crystal	space group	system	functional	remark	result
tetragonal Al2 Pt1 Ru1	P4/mmm	-	r²SCAN	-	modulus of rigidity (G) 124 GPa; elastic modulus 313 GPa
rhombohedral Al1 Na3 Nb2 O6	R3̄m	-	r²SCAN	-	volume per atom 10 A^3/atom
trigonal H1 K2	P3̄m1	-	r²SCAN	-	calculated band gap 0.0 eV
orthorhombic Ca2 F2 Nb1 O4 Ta1	Pbcm	-	Boltzmann equation in r2SCAN	-	proportion of κ_L due to wave-like phonon tunnelling at 300 K (Boltzmann equation, r2SCAN) 3.59 %; maximum-to-minimum directional phonon thermal conductivity ratio at 300 K from the r²SCAN functional 5; minimum over directions of the r2SCAN lattice thermal conductivity (LTC) at 300 K 3.81 W m⁻¹ K⁻¹; mean relative phonon linewidth at 300 K (r2SCAN) 0.9 %; average lattice thermal conductivity at 300 K from the Boltzmann transport equation with r2SCAN 12.96 W m⁻¹ K⁻¹
hexagonal S1 Sc1	P6₃/mmc	-	r²SCAN	-	modulus of rigidity (G) 68 GPa; elastic modulus 168 GPa
orthorhombic Cs1 Cu1 La1 Te3 (130) surface	Cmcm	-	r2SCAN+rVV10	-	electron work function 4.8 eV
hexagonal As1 Ba3 N1	P6₃/mmc	-	r2SCAN+rVV10	-	heat of formation -1.1 eV atom⁻¹
elpasolite Cs₂KFeF₆	-	-	r²SCAN	the magnetic order is undecided	net spin moment 0.5 μB/atom
orthorhombic Ba5 O3 Se2	Immm	-	r2SCAN+rVV10	-	net spin moment 0.0 μB/atom
orthorhombic Li1 O6 Ti2 Y1	Pmc2₁	-	HSE06	-	calculated minimum direct energy gap 5.02 eV
tetragonal Li1 Sb2 Th1	I4/mmm	-	optB86b-vdW	-	volume per atom 25 A^3/atom
trigonal Ag2 Al7	P3̄1m	-	r²SCAN	-	volume per atom 16 A^3/atom
Cs2NiO2	I4/mmm	-	r2SCAN+U	-	volume per atom 26 A^3/atom
cubic Cu1 Sc2 Zn1 (110) surface	Fm3̄m	-	r2SCAN+rVV10	-	electron work function 3.8 eV
cubic F6 Hg1 Si1	Fm3̄m	-	r²SCAN	-	density 4.52 g/cc; energy relative to competing phases 50 meV atom⁻¹; cohesive energy per atom 3.96 eV atom⁻¹
tetragonal Ag1 H2 In1 P2 Sr2	P4̄m2	-	HSE06	-	calculated minimum direct energy gap 1.20 eV
RaCd2Sb2	Pnma	temperature: 600, bands: hse06, carriers: electrons, doping: 19	r2SCAN's bands fitted to HSE06's (with spin-orbit coupling)	-	energy gap E_g of the band structure used, at the HSE06+SOC level 0.49 eV
Ba3Ga2Ge4	P31m	-	r²SCAN	-	heat of formation -0.6 eV atom⁻¹
tetragonal B1 Nb1 O4	I4₁/amd	temperature: 300	Boltzmann equation in r2SCAN	-	average lattice thermal conductivity at 300 K from the Boltzmann transport equation with r2SCAN 38.44 W m⁻¹ K⁻¹; lowest directional κ_L at 300 K (r2SCAN, phonon BTE) 34.56 W m⁻¹ K⁻¹; κ_L,max/κ_L,min at 300 K (r2SCAN, BTE) 1.34; average phonon linewidth-to-frequency ratio at 300 K from the Boltzmann transport equation with r2SCAN 0.65 %; proportion of κ_L due to wave-like phonon tunnelling at 300 K (Boltzmann equation, r2SCAN) 1.22 %
hexagonal Bi1 S6 Ta3	P6₃22	-	HSE06	-	net spin moment 0.0 μB/atom
Ba2ScHfO6	Fm-3m	-	r²SCAN	-	net spin moment 0.1 μB/atom
chalcopyrite CuAlTe₂ (110) surface	-	-	r2SCAN+rVV10	-	E_surf 0.5 J/m2
HfNbB4	P6/mmm	-	r²SCAN	-	room-temperature resistivity 7 uOhm cm
triclinic Mg1 O3 V1	P1̄	-	r2SCAN+U	-	net spin moment 0.0 μB/atom